Compound, Symmetry, System, Method, Result, lab value
NbGe, "Immm, orthorhombic", -, r²SCAN, incompressibility 155 GPa, -
ordered CdSe0.8S0.2, "P3m1, trigonal", Ag(Cd) center, "r²SCAN+rVV10, against HSE06's band edges", acceptor energy level EA measured from the top of the valence band 0.84 eV; depth of the defect's deepest level from the nearer band edge 0.73 eV, -
potassium diuranate, "P21/c, monoclinic", -, r²SCAN, volumetric mass density 6.00 g/cc; energy above the lowest-energy combination of other phases -72 meV atom⁻¹; cohesive energy per atom 6.03 eV/atom, -
Ti3La4O12, "R-3, rhombohedral", -, r²SCAN+U, incompressibility 164 GPa, -
SmInS3, Pmc21, -, r²SCAN, volumetric mass density 5.14 g/cc; energy above the lowest-energy combination of other phases 19 meV atom⁻¹, "SmInS3 (orthorhombic, Pbam): density = 5.08 g/cm³ (directly measured density)"
Pd6B, "C2/c, monoclinic", (13-3) surface, RPBE, E_surf 1.22 J/m2, -
Y6MoO12, R-3, -, HSE06, "calculated smallest direct band-gap energy Eg,dir 3.72 eV; calculated fundamental gap including spin–orbit effects 3.64 eV", -
InPtMg, "Pnma, orthorhombic", (113) surface, r²SCAN+rVV10, E_surf 1.31 J/m2, -
NaTa4O8, Cm, neutral O vacancy, r²SCAN, ΔM_tot per vacancy 0.00 μ_B, -
Nb10Ge6C, P-31m, -, r²SCAN, volumetric mass density 8.44 g/cc; cohesive energy per atom 6.21 eV/atom; Fermi-level density of states 0.543 per eV per atom, -
Ni5Fe7, "Cmmm, orthorhombic", -, r²SCAN, mean formation energy of a set of vacancies 1.57 eV, -
Li2ZnSnS4, I-42m, -, HSE06+D3, total magnetic moment per atom 0.00 μ_B/atom, -